Calculated properties

gaseous RuH(hfac)(CO)2 (name: dicarbonyl(hexafluoroacetylacetonato)hydridoruthenium) was studied in ωB97X-D3(BJ), where its zero point energy (ZPE) equals 2.574 eV.